bulk PdCl2 in Pnnm, etch reaction PdCl2(s) + 2 CF3COOH(g) → Pd(CF3COO)2(g) + 2 HCl(g) | r²SCAN+rVV10 | ΔE_overall per atom removed: 2.60 eV
cubic gallium monoarsenide, Si-S pair (Si_Ga–S_As), charge 0, C3v symmetry, local vibrational mode: the 3rd highest of 3 | r²SCAN (remark: may lie within the host's longitudinal optical band) | KE(defect Si)/KE(mode): 0.47 | KE(As)/KE(mode) for As at 2.44 Å from defect Si (maximum over 3 such atoms): 0.10 | KE(As)/KE(mode) for As at 2.44 Å from defect Si (2nd highest ratio of 3 such atoms): 0.09 | fractional contribution to the mode's kinetic energy from the 3rd largest contributor of 3 arsenic atoms 2.44 Å from the defect's silicon: 0.08 | angle between ⟨111⟩ and the displacement of the defect Si atom: 2 °
pristine Co(0001), C atom (in C2H5Zn; bonded to 2 H, C and Zn) of the adsorbed product of the step ZnEt2 → ZnEt* + Et*, coverage 1.19 × 10¹⁴ cm⁻² | r²SCAN ΔSCF on r²SCAN+rVV10 geometries (remark: not checked against measurements; the product may have lower forms; the hole is probably overscreened in this small cell) | core-level C 1s binding-energy shift (relative to C bonded to 2 H, C and Zn in gaseous ZnEt2, after adding the adsorbate-free surface's work function): -1.18 eV | final-state (screening) part of the C 1s shift (relative to C bonded to 2 H, C and Zn in gaseous ZnEt2, after adding the adsorbate-free surface's work function): -2.10 eV
breaking in water of the tantalum–oxygen bond of TaO(OH)2-OTaO(OH)2, a cluster mimicking Ta2O5, by NH2OH binding through its own oxygen, 3 additional explicit H₂O, etchant at 1 mol L⁻¹, path starting with binding of the new group at the metal center | ωB97M-V/SMD//B3LYP-D4 (remark: this method missed its lab check; includes the metal's uptake of water; the metal may hold too few waters; forms with a further bridge, which can be much lower, were left out) | Gibbs free energy of the product complex relative to the separated reactants at 25 °C: -55.3 kJ mol⁻¹
amorphous In-Ga-Zn oxide (In:Ga:Zn = 2:1:3), In atom (bonded to 5 O at 2.06 to 2.24 Å), defect-free, quenched sample 4 | r²SCAN with semicore states (remark: such values missed their lab check, which had only other elements; a learned potential made the glass) | ¹¹⁵In NMR quadrupolar coupling parameter C_Q: -289 MHz
Ga_Al defect near the Al2O3-on-GaN(0001) interface, 4.9 Å into amorphous Al2O3 from interface 2 (N face, (000-1), of GaN), site bonded to 5 O | TASK (remark: one site in one model; includes a wider rearrangement of the stack; not converged with the cell's size; the same calculation in HSE06 missed its lab check) | U_eff = E(q+1) + E(q−1) − 2E(q) at q = -1: -1.69 eV
Ru2Al3 in I4/mmm, Fe migration by the vacancy mechanism, on Ru's site, paired with a vacancy of Ru | optB86b-vdW on r²SCAN geometries (remark: the same calculation in r2SCAN missed its lab check; an upper bound) | Q at fixed vacancy concentration: 2.82 eV
4H-carborundum, Be-Al pair (Be_Si–Al_Si), ground-state structure at each charge state q | r²SCAN (remark: the spin is unsure; its two charges lie on unlike sites or axes; not checked against measurements) | (0/−) acceptor level above the valence band: 0.23 eV | ∂(ε(0/-1) − E_VBM)/∂P: 2 meV/GPa | pressure dependence of the (0/-1) level depth below EC, d(EC − ET)/dP: 0 meV/GPa
Ir(111)-(2×2) with 0.25 ML of O in fcc sites, I atom (bonded to Ti) of intact adsorbed TiI4, coverage 0.98 × 10¹⁴ cm⁻² | r²SCAN+rVV10 (remark: at best metastable, as a reacted form is lower; a bond of the surface opens) | I–Ti bond length: 2.67 Å | Δz above the uppermost heavy atom of the adsorbate-free surface: 3.8 Å
cubic La2O3 in Ia-3, Ag on La's site, on the 24d site with 6 O neighbours at a mean 2.45 Å | HSE (remark: this charge state isn't settled) | shortest Ag–O bond length, q = -2: 2.26 Å | off-center distance of the Ag dopant, charge state -2: 0.82 Å | shortest Ag–O bond length, q = -4: 2.53 Å | off-center distance of the Ag dopant, charge state -4: 1.29 Å
Ga dangling bond with N_3 back-bonding and an added H, near the Si3N4-on-GaN(1-100) interface, z = 0.6 Å into GaN, with z = 0 at interface 1 | TASK (remark: one site in one model; a metastable level in HSE06; a lower structure may be missing; the carrier is trapped on other atoms nearby; the same calculation in HSE06 missed its lab check) | (+1/0) charge transition level above the VBM of GaN: 0.74 eV
bare Ge(100) p(2×2) surface with tilted dimers, C atom (bonded to 3 H and N; one of 6 alike) of intact adsorbed HfCp(NMe2)3, coverage 0.78 × 10¹⁴ cm⁻² | PBEsol ΔSCF on r²SCAN+rVV10 geometries (remark: its lab check passed, but had no case like this; partly dissociated, with a bond stretched by over 18%) | C 1s core-level binding energy (CLBE, from the surface's pre-adsorption vacuum level, aligned to one measured peak): 290.35 eV